Computed values

- orthorhombic ClF3 (chlorine trifluoride) (Cmc2_1): r2SCAN+rVV10 (remark: doubtful: it relaxed to a cell whose proportions differ from the given one's by over 8%) electron band mass 6.15 m_0
- tetragonal ordered In0.5Al0.5Sb (P-4m2): GGA-PBEsol electron band mass 0.04 m_0